DFT results

Compound, Symmetry, System, Functional, Copper interstitial migration energy along the most favorable pathway (machine-learning potential) [eV]
NiTiTeO6, P42nm, "ion: Cu, by: interstitial, directions: 1", a learned potential (on structures that it relaxed and DFT didn't), 1.406